Relaxed structures from a DFT study of SiH4 adsorbed on Si-terminated CoSi2(111) precovered with 2.7 Me-amd per nm²

They can include metastable forms and reference structures, such as a clean host or a free molecule. Learned potentials proposed many of the starting structures, and made any amorphous part.

A slab (C16Co48H40N8Si97), relaxed in rev-vdW-DF2 with the first 72 atoms held:
209
Lattice="13.1029 0 0 -6.5515 11.3475 0 0 0 30" pbc="T T F"
Si 4.368 0 6
Si 10.919 0 6
Si 1.092 1.891 6
Si 7.643 1.891 6
Si -2.184 3.783 6
Si 4.368 3.783 6
Si 1.092 5.674 6
Si 7.643 5.674 6
Si -2.184 7.565 6
Si 4.368 7.565 6
Si -5.46 9.456 6
Si 1.092 9.456 6
Co 2.184 0 6.772
Co 8.735 0 6.772
Co -1.092 1.891 6.772
Co 5.46 1.891 6.772
Co 2.184 3.783 6.772
Co 8.735 3.783 6.772
Co -1.092 5.674 6.772
Co 5.459 5.674 6.772
Co -4.368 7.565 6.772
Co 2.184 7.565 6.772
Co -1.092 9.456 6.772
Co 5.459 9.456 6.772
Si 0 0 7.544
Si 6.551 0 7.544
Si 3.276 1.891 7.544
Si 9.827 1.891 7.544
Si 0 3.783 7.544
Si 6.551 3.783 7.544
Si -3.276 5.674 7.544
Si 3.276 5.674 7.544
Si 0 7.565 7.544
Si 6.551 7.565 7.544
Si -3.276 9.456 7.544
Si 3.276 9.456 7.544
Si 2.184 0 9.088
Si 8.735 0 9.088
Si -1.092 1.891 9.088
Si 5.46 1.891 9.088
Si 2.184 3.783 9.088
Si 8.735 3.783 9.088
Si -1.092 5.674 9.088
Si 5.459 5.674 9.088
Si -4.368 7.565 9.088
Si 2.184 7.565 9.088
Si -1.092 9.456 9.088
Si 5.459 9.456 9.088
Co 0 0 9.861
Co 6.551 0 9.861
Co 3.276 1.891 9.861
Co 9.827 1.891 9.861
Co 0 3.783 9.861
Co 6.551 3.783 9.861
Co -3.276 5.674 9.861
Co 3.276 5.674 9.861
Co 0 7.565 9.861
Co 6.551 7.565 9.861
Co -3.276 9.456 9.861
Co 3.276 9.456 9.861
Si 4.368 0 10.633
Si 10.919 0 10.633
Si 1.092 1.891 10.633
Si 7.643 1.891 10.633
Si -2.184 3.783 10.633
Si 4.368 3.783 10.633
Si 1.092 5.674 10.633
Si 7.643 5.674 10.633
Si -2.184 7.565 10.633
Si 4.368 7.565 10.633
Si -5.46 9.456 10.633
Si 1.092 9.456 10.633
Si 0.008 0.016 12.18
Si 6.561 0.016 12.169
Si 3.285 1.871 12.177
Si 9.845 1.877 12.179
Si -0.011 3.789 12.172
Si 6.533 3.787 12.175
Si -3.263 5.694 12.178
Si 3.29 5.686 12.175
Si 0.017 7.543 12.174
Si 6.553 7.554 12.175
Si -3.298 9.445 12.17
Si 3.259 9.457 12.179
Co 1.098 1.926 12.944
Co 7.665 1.915 12.937
Co 10.906 3.788 12.934
Co 7.654 5.665 12.937
Co 1.06 9.463 12.939
Co -2.165 11.305 12.946
Co 4.338 3.775 12.964
Co 1.112 5.64 12.961
Co -2.157 7.589 12.956
Co 4.376 7.589 12.963
Co 7.61 9.457 12.967
Co 4.385 11.319 12.961
Si 2.185 0.002 13.637
Si 5.463 1.883 13.641
Si 8.73 0.004 13.682
Si 12.004 1.899 13.695
Si 8.737 3.799 13.744
Si -1.086 5.676 13.69
Si 5.462 5.671 13.665
Si -4.362 7.567 13.661
Si 2.182 7.566 13.654
Si 2.189 3.777 13.791
Si -1.088 9.448 13.781
Si 5.457 9.442 13.806
Si 1.081 1.927 15.229
Si 7.659 1.952 15.219
Si 10.877 3.788 15.215
Si 1.052 9.455 15.225
Si -2.178 11.256 15.246
Si 4.384 11.289 15.247
Si 4.306 3.786 15.292
Si 1.151 5.614 15.266
Si 7.659 5.665 15.253
Si -2.152 7.613 15.265
Si 4.418 7.572 15.292
Si 7.574 9.431 15.292
Co 5.428 1.869 15.904
Co 5.462 5.646 15.933
Co -4.362 7.589 15.93
Co 2.208 7.567 15.919
Co -4.406 11.333 15.899
Co 8.721 0.017 15.988
Co 11.961 1.888 16.013
Co -1.074 5.672 15.987
Co 8.749 3.822 16.143
Co 2.165 3.734 16.336
Co -1.052 9.435 16.317
Co 5.448 9.44 16.359
Si 0.034 0.081 16.572
Si 6.583 0.105 16.563
Si 3.317 1.763 16.55
Si -0.11 3.778 16.591
Si 6.521 3.774 16.648
Si -3.245 5.787 16.598
Si 0.083 7.46 16.598
Si 3.168 9.457 16.565
Si 9.811 1.835 16.665
Si 3.291 5.706 16.726
Si 6.59 7.484 16.732
Si -3.316 9.479 16.71
N 9.106 3.04 18.036
H 1.163 1.713 18.319
H -2.065 3.838 18.299
H 1.22 9.442 18.282
N -0.876 9.579 18.337
N 6.795 3.139 18.412
N 2.021 3.631 18.368
N 5.416 9.533 18.394
H 4.347 11.34 18.368
N 3.038 5.687 18.541
N -3.168 9.728 18.52
H 7.682 5.8 18.598
N 6.594 7.566 18.565
H 3.812 7.604 18.656
H -5.203 10.103 18.651
C 7.978 2.717 18.8
H 4.787 3.492 18.814
C 10.171 3.569 18.917
C 0.414 9.498 19.023
C 1.469 2.464 19.057
C 2.457 4.624 19.128
C -1.951 9.732 19.095
C 4.75 10.628 19.098
C 5.979 8.604 19.16
H 5.334 1.875 19.308
C 5.622 2.938 19.263
C 7.233 6.499 19.318
C 3.424 6.837 19.337
C -4.346 9.988 19.326
H 9.803 4.471 19.437
H 0.612 10.385 19.65
H 2.217 1.991 19.721
H 0.573 2.72 19.653
H 10.506 2.827 19.661
H -2.108 6.916 19.704
H 0.479 8.595 19.655
H 3.905 10.265 19.716
H -0.523 5.048 19.837
H 5.448 11.184 19.754
H 6.51 5.935 19.936
H 2.56 7.279 19.866
H -4.253 10.925 19.901
H 9.046 1.295 19.997
H 8.046 6.875 19.965
H -4.548 9.161 20.028
C 8.141 1.912 20.058
H 4.201 6.582 20.078
H 7.277 1.248 20.196
H 5.815 3.319 20.281
C 2.393 4.599 20.635
Si -1.23 6.112 20.599
C -1.877 9.941 20.588
C 5.921 8.705 20.663
H -2.075 11 20.83
H 8.217 2.552 20.954
H 1.757 3.797 21.017
H 2.012 5.553 21.024
H 4.877 8.736 21.009
H 6.394 9.637 21.009
H -0.901 9.675 20.999
H 3.406 4.464 21.053
H -2.642 9.346 21.105
H 6.421 7.864 21.152
H -0.221 6.997 21.258
H -2.054 5.492 21.685

A slab (C16Co48H40N8Si97), relaxed in rev-vdW-DF2 with the first 72 atoms held:
209
Lattice="13.1029 0 0 -6.5515 11.3475 0 0 0 30" pbc="T T F"
Si 4.368 0 6
Si 10.919 0 6
Si 1.092 1.891 6
Si 7.643 1.891 6
Si -2.184 3.783 6
Si 4.368 3.783 6
Si 1.092 5.674 6
Si 7.643 5.674 6
Si -2.184 7.565 6
Si 4.368 7.565 6
Si -5.46 9.456 6
Si 1.092 9.456 6
Co 2.184 0 6.772
Co 8.735 0 6.772
Co -1.092 1.891 6.772
Co 5.46 1.891 6.772
Co 2.184 3.783 6.772
Co 8.735 3.783 6.772
Co -1.092 5.674 6.772
Co 5.459 5.674 6.772
Co -4.368 7.565 6.772
Co 2.184 7.565 6.772
Co -1.092 9.456 6.772
Co 5.459 9.456 6.772
Si 0 0 7.544
Si 6.551 0 7.544
Si 3.276 1.891 7.544
Si 9.827 1.891 7.544
Si 0 3.783 7.544
Si 6.551 3.783 7.544
Si -3.276 5.674 7.544
Si 3.276 5.674 7.544
Si 0 7.565 7.544
Si 6.551 7.565 7.544
Si -3.276 9.456 7.544
Si 3.276 9.456 7.544
Si 2.184 0 9.088
Si 8.735 0 9.088
Si -1.092 1.891 9.088
Si 5.46 1.891 9.088
Si 2.184 3.783 9.088
Si 8.735 3.783 9.088
Si -1.092 5.674 9.088
Si 5.459 5.674 9.088
Si -4.368 7.565 9.088
Si 2.184 7.565 9.088
Si -1.092 9.456 9.088
Si 5.459 9.456 9.088
Co 0 0 9.861
Co 6.551 0 9.861
Co 3.276 1.891 9.861
Co 9.827 1.891 9.861
Co 0 3.783 9.861
Co 6.551 3.783 9.861
Co -3.276 5.674 9.861
Co 3.276 5.674 9.861
Co 0 7.565 9.861
Co 6.551 7.565 9.861
Co -3.276 9.456 9.861
Co 3.276 9.456 9.861
Si 4.368 0 10.633
Si 10.919 0 10.633
Si 1.092 1.891 10.633
Si 7.643 1.891 10.633
Si -2.184 3.783 10.633
Si 4.368 3.783 10.633
Si 1.092 5.674 10.633
Si 7.643 5.674 10.633
Si -2.184 7.565 10.633
Si 4.368 7.565 10.633
Si -5.46 9.456 10.633
Si 1.092 9.456 10.633
Si 3.262 1.889 12.179
Si 9.795 1.894 12.173
Si 0.005 3.796 12.174
Si 6.563 3.804 12.182
Si 3.293 5.648 12.179
Si 9.828 5.669 12.176
Si -0.016 7.568 12.175
Si 6.554 7.568 12.177
Si -3.264 9.479 12.18
Si 3.285 9.466 12.175
Si -6.53 11.339 12.174
Si -0.002 11.338 12.176
Co 10.933 0.032 12.932
Co 1.074 1.903 12.94
Co 10.918 3.764 12.922
Co 1.115 5.692 12.941
Co 4.356 7.555 12.921
Co 1.104 9.445 12.94
Co 4.372 0.025 12.972
Co 7.601 1.898 12.97
Co 4.389 3.747 12.964
Co 7.661 5.701 12.964
Co -2.213 7.567 12.958
Co -5.436 9.438 12.974
Si -1.088 5.671 13.641
Si 5.457 9.461 13.634
Si 2.178 0.011 13.694
Si 8.738 0.002 13.654
Si -1.086 1.902 13.739
Si 2.183 3.786 13.695
Si 8.737 3.778 13.696
Si 5.458 5.67 13.695
Si 2.19 7.575 13.741
Si -1.088 9.46 13.664
Si 5.45 1.872 13.818
Si -4.361 7.57 13.805
Si 10.968 0.036 15.218
Si 1.058 1.905 15.233
Si 10.919 3.742 15.2
Si 1.112 5.72 15.23
Si 7.661 5.694 15.249
Si 4.344 7.546 15.198
Si 4.383 0.017 15.308
Si 7.562 1.856 15.272
Si 4.391 3.705 15.259
Si -2.235 7.586 15.284
Si -5.393 9.418 15.303
Si 1.113 9.435 15.252
Co 8.765 0 15.93
Co -1.113 5.676 15.902
Co -1.082 9.441 15.931
Co 5.495 9.436 15.893
Co 2.175 0.007 15.978
Co 8.731 3.736 16.012
Co 2.193 3.805 16.006
Co 5.439 5.649 16.01
Co 2.217 7.593 16.139
Co -1.08 1.933 16.151
Co 5.445 1.87 16.368
Co 8.737 7.534 16.354
Si 3.349 9.544 16.549
Si 6.602 3.845 16.597
Si 0.052 3.873 16.581
Si 9.885 5.571 16.555
Si 6.45 7.56 16.568
Si 9.758 1.847 16.665
Si 3.139 1.889 16.661
Si 3.294 5.616 16.669
Si -0.012 7.566 16.653
Si -3.239 9.502 16.748
Si -6.545 11.341 16.658
Si 0.047 11.266 16.702
N 11.171 1.872 18.04
N 2.593 6.816 18.031
H 10.822 3.937 18.26
H 7.595 5.602 18.348
H 4.535 7.581 18.308
N 5.56 2.008 18.391
H 4.33 3.709 18.433
N 0.284 6.934 18.42
N 8.663 7.413 18.386
N 5.88 11.28 18.422
N 6.75 0.043 18.52
H 1.133 9.539 18.533
N -3.359 9.435 18.581
H 3.948 0.017 18.678
C 11.486 0.755 18.819
C 1.462 6.486 18.793
H -1.734 7.235 18.804
H 7.128 9.661 18.782
C 11.068 3.075 18.896
C 3.646 7.364 18.916
C 6.233 1.128 19.125
C 4.944 3.116 19.122
C 8.058 6.276 19.079
C -3.929 8.361 19.16
C -0.875 6.759 19.293
C 6.291 10.167 19.277
C 0.807 10.298 19.259
H -1.068 3.256 19.396
H -1.117 5.697 19.45
H 3.289 8.298 19.388
H 5.481 9.432 19.402
C -2.9 10.566 19.37
H 5.698 3.796 19.564
H 8.809 5.688 19.642
H 1.42 2 19.679
H 10.27 2.983 19.652
H 3.942 6.646 19.701
H 7.268 6.597 19.784
H 1.697 10.616 19.826
H 4.288 2.75 19.932
H 0.793 4.889 20.041
H 2.563 5.083 19.987
C 1.61 5.626 20.014
H 0.092 9.82 19.955
H -2.034 10.307 20.004
H -3.705 10.966 20.011
C 10.748 0.52 20.107
H 9.768 1.012 20.075
H -0.69 7.239 20.27
H 6.61 10.535 20.265
H 4.044 10.791 20.265
C 6.402 1.323 20.61
C -3.978 8.247 20.664
H 6.821 2.319 20.819
H 7.064 0.569 21.049
H 11.298 0.909 20.982
H 1.562 6.207 20.951
H -3.592 7.27 20.99
H 8.087 8.313 21.029
H 5.432 1.271 21.131
Si 1.369 2.043 21.169
H -3.394 9.031 21.155
H 0.2 2.849 21.635
H 1.232 0.666 21.732
H 2.615 2.652 21.72

A slab (C16Co48H40N8Si97), relaxed in rev-vdW-DF2 with the first 72 atoms held:
209
Lattice="13.1029 0 0 -6.5515 11.3475 0 0 0 30" pbc="T T F"
Si 4.368 0 6
Si 10.919 0 6
Si 1.092 1.891 6
Si 7.643 1.891 6
Si -2.184 3.783 6
Si 4.368 3.783 6
Si 1.092 5.674 6
Si 7.643 5.674 6
Si -2.184 7.565 6
Si 4.368 7.565 6
Si -5.46 9.456 6
Si 1.092 9.456 6
Co 2.184 0 6.772
Co 8.735 0 6.772
Co -1.092 1.891 6.772
Co 5.46 1.891 6.772
Co 2.184 3.783 6.772
Co 8.735 3.783 6.772
Co -1.092 5.674 6.772
Co 5.459 5.674 6.772
Co -4.368 7.565 6.772
Co 2.184 7.565 6.772
Co -1.092 9.456 6.772
Co 5.459 9.456 6.772
Si 0 0 7.544
Si 6.551 0 7.544
Si 3.276 1.891 7.544
Si 9.827 1.891 7.544
Si 0 3.783 7.544
Si 6.551 3.783 7.544
Si -3.276 5.674 7.544
Si 3.276 5.674 7.544
Si 0 7.565 7.544
Si 6.551 7.565 7.544
Si -3.276 9.456 7.544
Si 3.276 9.456 7.544
Si 2.184 0 9.088
Si 8.735 0 9.088
Si -1.092 1.891 9.088
Si 5.46 1.891 9.088
Si 2.184 3.783 9.088
Si 8.735 3.783 9.088
Si -1.092 5.674 9.088
Si 5.459 5.674 9.088
Si -4.368 7.565 9.088
Si 2.184 7.565 9.088
Si -1.092 9.456 9.088
Si 5.459 9.456 9.088
Co 0 0 9.861
Co 6.551 0 9.861
Co 3.276 1.891 9.861
Co 9.827 1.891 9.861
Co 0 3.783 9.861
Co 6.551 3.783 9.861
Co -3.276 5.674 9.861
Co 3.276 5.674 9.861
Co 0 7.565 9.861
Co 6.551 7.565 9.861
Co -3.276 9.456 9.861
Co 3.276 9.456 9.861
Si 4.368 0 10.633
Si 10.919 0 10.633
Si 1.092 1.891 10.633
Si 7.643 1.891 10.633
Si -2.184 3.783 10.633
Si 4.368 3.783 10.633
Si 1.092 5.674 10.633
Si 7.643 5.674 10.633
Si -2.184 7.565 10.633
Si 4.368 7.565 10.633
Si -5.46 9.456 10.633
Si 1.092 9.456 10.633
Si 0.004 0.015 12.185
Si 6.568 0.031 12.164
Si 3.269 1.907 12.169
Si 9.828 1.864 12.185
Si -0.028 3.793 12.182
Si 6.54 3.79 12.182
Si 3.288 5.692 12.178
Si 9.809 5.656 12.173
Si 0.017 7.54 12.173
Si 6.567 7.544 12.182
Si -3.314 9.441 12.167
Si 3.296 9.453 12.171
Co 1.099 1.935 12.949
Co -2.194 7.542 12.893
Co 1.109 9.469 12.891
Co -2.194 11.346 12.891
Co 7.66 1.922 12.991
Co 4.341 3.786 12.976
Co 10.874 3.77 12.951
Co 1.11 5.647 12.978
Co 7.663 5.66 13
Co 4.39 7.589 12.976
Co 7.603 9.455 12.984
Co 4.382 11.313 12.969
Si 2.182 0.006 13.644
Si 5.452 1.884 13.643
Si -1.093 9.454 13.553
Si 8.726 0.001 13.706
Si 12.003 1.889 13.686
Si -1.097 5.661 13.679
Si 5.462 5.675 13.667
Si -4.361 7.576 13.716
Si 2.192 7.572 13.656
Si 2.192 3.789 13.813
Si 8.721 3.79 13.832
Si 5.462 9.447 13.832
Si 1.106 1.928 15.234
Si 10.859 3.784 15.245
Si -2.155 7.535 15.173
Si 1.097 9.455 15.175
Si -2.178 11.288 15.176
Si 7.641 1.945 15.318
Si 4.333 3.792 15.309
Si 1.145 5.635 15.304
Si 7.7 5.682 15.336
Si 4.413 7.596 15.314
Si 7.594 9.431 15.313
Si 4.353 11.286 15.263
Co -1.059 9.388 15.788
Co 5.441 1.857 15.904
Co 5.489 5.673 15.925
Co 2.213 7.567 15.923
Co -4.387 11.323 15.916
Co 8.664 0.015 16.023
Co 11.989 1.876 15.98
Co -1.063 5.641 15.976
Co -4.298 7.636 16.024
Co 2.189 3.74 16.35
Co 8.759 3.819 16.354
Co 5.427 9.462 16.372
Si 0.056 0.081 16.579
Si 3.335 1.752 16.566
Si 9.852 1.797 16.6
Si -0.099 3.76 16.593
Si 0.017 7.571 16.569
Si 3.117 9.462 16.646
Si 6.494 3.758 16.698
Si 3.312 5.712 16.719
Si -3.183 5.816 16.668
Si 6.601 7.525 16.736
Si -0.133 11.249 16.705
Si -3.09 9.56 16.756
H 10.906 0.042 18.383
H 1.176 1.769 18.366
N 8.856 3.617 18.372
N 1.993 3.708 18.369
H -2.158 3.864 18.394
N 5.484 9.615 18.396
N 6.563 3.476 18.512
N 3.047 5.746 18.534
N -2.725 10.137 18.541
N -0.486 10.979 18.547
H 4.493 3.374 18.562
H 7.785 5.908 18.612
H 3.963 7.602 18.61
N 6.678 7.657 18.562
H 7.965 0.477 18.741
H -4.793 9.977 18.682
C 1.431 2.56 19.081
C 7.768 3.45 19.114
C 10.124 3.692 19.1
C 2.407 4.718 19.123
C 4.824 10.712 19.106
C 6.107 8.721 19.155
C -1.589 10.509 19.163
C 5.332 3.33 19.267
C 7.357 6.624 19.323
C 3.506 6.889 19.305
H -2.108 7.363 19.278
C -3.931 9.986 19.363
C 0.676 11.317 19.381
H 0.506 2.821 19.628
H 10.347 2.758 19.648
H -0.499 5.542 19.639
H 5.538 11.308 19.705
H 2.157 2.139 19.804
H 5.272 2.352 19.779
H 10.121 4.528 19.825
H 2.67 7.412 19.803
H 0.242 7.862 19.832
H 4.029 10.337 19.779
H 1.167 10.412 19.782
H 8.196 7.026 19.92
H -3.932 9.043 19.938
H 5.207 4.138 20.011
H 6.663 6.084 19.993
Si -0.9 6.919 20.028
H 4.259 6.6 20.061
H -4.063 10.835 20.054
H 6.956 0.634 20.216
C 7.871 3.295 20.609
C 2.232 4.694 20.619
C 6.154 8.877 20.653
C -1.56 10.443 20.676
H 8.582 2.498 20.871
H 1.217 4.377 20.89
H 6.614 9.839 20.929
H -0.579 10.115 21.037
H 4.793 0.088 21.119
H 6.906 3.064 21.07
H 2.929 3.969 21.074
H 8.255 4.223 21.065
H 2.419 5.672 21.072
H 6.72 8.074 21.135
H 5.136 8.883 21.073
H -2.309 9.748 21.066
H -1.226 6.918 21.498

A slab (C16Co48H36N8Si96), relaxed in rev-vdW-DF2 with the first 72 atoms held:
204
Lattice="13.1029 0 0 -6.5515 11.3475 0 0 0 30" pbc="T T F"
Si 4.368 0 6
Si 10.919 0 6
Si 1.092 1.891 6
Si 7.643 1.891 6
Si -2.184 3.783 6
Si 4.368 3.783 6
Si 1.092 5.674 6
Si 7.643 5.674 6
Si -2.184 7.565 6
Si 4.368 7.565 6
Si -5.46 9.456 6
Si 1.092 9.456 6
Co 2.184 0 6.772
Co 8.735 0 6.772
Co -1.092 1.891 6.772
Co 5.46 1.891 6.772
Co 2.184 3.783 6.772
Co 8.735 3.783 6.772
Co -1.092 5.674 6.772
Co 5.459 5.674 6.772
Co -4.368 7.565 6.772
Co 2.184 7.565 6.772
Co -1.092 9.456 6.772
Co 5.459 9.456 6.772
Si 0 0 7.544
Si 6.551 0 7.544
Si 3.276 1.891 7.544
Si 9.827 1.891 7.544
Si 0 3.783 7.544
Si 6.551 3.783 7.544
Si -3.276 5.674 7.544
Si 3.276 5.674 7.544
Si 0 7.565 7.544
Si 6.551 7.565 7.544
Si -3.276 9.456 7.544
Si 3.276 9.456 7.544
Si 2.184 0 9.088
Si 8.735 0 9.088
Si -1.092 1.891 9.088
Si 5.46 1.891 9.088
Si 2.184 3.783 9.088
Si 8.735 3.783 9.088
Si -1.092 5.674 9.088
Si 5.459 5.674 9.088
Si -4.368 7.565 9.088
Si 2.184 7.565 9.088
Si -1.092 9.456 9.088
Si 5.459 9.456 9.088
Co 0 0 9.861
Co 6.551 0 9.861
Co 3.276 1.891 9.861
Co 9.827 1.891 9.861
Co 0 3.783 9.861
Co 6.551 3.783 9.861
Co -3.276 5.674 9.861
Co 3.276 5.674 9.861
Co 0 7.565 9.861
Co 6.551 7.565 9.861
Co -3.276 9.456 9.861
Co 3.276 9.456 9.861
Si 4.368 0 10.633
Si 10.919 0 10.633
Si 1.092 1.891 10.633
Si 7.643 1.891 10.633
Si -2.184 3.783 10.633
Si 4.368 3.783 10.633
Si 1.092 5.674 10.633
Si 7.643 5.674 10.633
Si -2.184 7.565 10.633
Si 4.368 7.565 10.633
Si -5.46 9.456 10.633
Si 1.092 9.456 10.633
Si 0.005 0.016 12.185
Si 6.569 0.033 12.164
Si 3.269 1.907 12.169
Si 9.83 1.867 12.185
Si -0.028 3.794 12.183
Si 6.54 3.79 12.181
Si 3.286 5.693 12.179
Si 9.81 5.657 12.172
Si 0.017 7.539 12.173
Si 6.567 7.544 12.182
Si -3.314 9.44 12.166
Si 3.297 9.454 12.171
Co 4.357 -0.001 12.889
Co 1.099 1.935 12.948
Co -2.193 7.541 12.896
Co 1.11 9.469 12.891
Co 7.661 1.924 12.992
Co 4.341 3.787 12.972
Co 10.875 3.774 12.955
Co 1.108 5.648 12.981
Co 7.664 5.66 12.999
Co 4.389 7.589 12.977
Co 7.603 9.455 12.983
Co 4.383 11.315 12.967
Si -1.093 9.455 13.545
Si 2.182 0.006 13.646
Si 5.452 1.885 13.642
Si 8.728 0.001 13.703
Si 12.004 1.891 13.686
Si -1.096 5.662 13.688
Si 5.461 5.674 13.665
Si -4.362 7.575 13.714
Si 2.192 7.572 13.659
Si 2.193 3.79 13.813
Si 8.723 3.791 13.834
Si 5.462 9.448 13.83
Si 1.108 1.927 15.233
Si -2.157 7.536 15.179
Si 1.099 9.457 15.175
Si -2.178 11.29 15.174
Si 7.643 1.949 15.319
Si 4.335 3.788 15.304
Si 10.858 3.788 15.251
Si 1.142 5.637 15.307
Si 7.7 5.68 15.335
Si 4.412 7.596 15.314
Si 7.593 9.431 15.312
Si 4.356 11.29 15.261
Co -1.057 9.39 15.775
Co 5.443 1.857 15.903
Co 5.487 5.671 15.922
Co 2.21 7.569 15.928
Co -4.386 11.321 15.919
Co 8.668 0.019 16.019
Co 11.992 1.879 15.98
Co -1.065 5.645 15.991
Co -4.305 7.633 16.02
Co 2.195 3.737 16.342
Co 8.759 3.823 16.364
Co 5.427 9.464 16.369
Si 0.058 0.082 16.579
Si 3.338 1.748 16.57
Si 9.854 1.8 16.6
Si -0.095 3.763 16.596
Si 0.014 7.576 16.585
Si 3.119 9.467 16.639
Si 6.492 3.759 16.701
Si 3.315 5.71 16.713
Si -3.184 5.823 16.683
Si 6.595 7.523 16.732
Si -3.092 9.553 16.741
Si -0.13 11.251 16.695
H 10.911 0.048 18.382
H 1.126 1.788 18.354
N 8.85 3.612 18.381
N 1.987 3.709 18.356
H -2.16 3.826 18.401
N 5.481 9.616 18.394
N 6.556 3.468 18.515
N 3.031 5.753 18.525
N -2.696 10.069 18.531
N -0.467 10.938 18.535
H 4.485 3.371 18.561
H 7.747 5.888 18.607
H 3.929 7.618 18.603
N 6.66 7.648 18.559
H -4.763 9.988 18.723
H 7.939 0.521 18.758
C 1.425 2.562 19.071
C 7.76 3.436 19.118
C 10.118 3.689 19.11
C 2.371 4.734 19.107
C -1.539 10.395 19.143
C 4.831 10.718 19.104
C 6.096 8.716 19.153
C 5.322 3.305 19.266
C 7.318 6.602 19.32
C 3.451 6.913 19.292
C -3.883 9.897 19.377
C 0.701 11.26 19.366
H 5.259 2.313 19.75
H 0.53 2.833 19.66
H 10.324 2.768 19.685
H 2.593 7.439 19.748
H 1.259 10.353 19.66
H 5.552 11.313 19.696
H 2.172 2.112 19.755
H 10.13 4.549 19.806
H 4.04 10.351 19.785
H 8.153 6.989 19.931
H -3.917 8.909 19.867
H 5.195 4.093 20.031
H 6.61 6.063 19.975
H 4.177 6.643 20.08
H -3.953 10.687 20.143
H 6.97 0.474 20.27
C 7.86 3.259 20.611
C 2.098 4.747 20.588
C -1.438 10.146 20.633
C 6.146 8.872 20.651
H 1.015 4.672 20.773
H 8.564 2.452 20.862
H -0.445 9.753 20.886
H 6.622 9.826 20.925
H -2.183 9.419 20.967
H 6.893 3.029 21.067
H 2.567 3.88 21.08
H 8.252 4.176 21.081
H 2.466 5.656 21.07
H 6.697 8.059 21.133
H 5.128 8.895 21.072
H -1.581 11.073 21.216
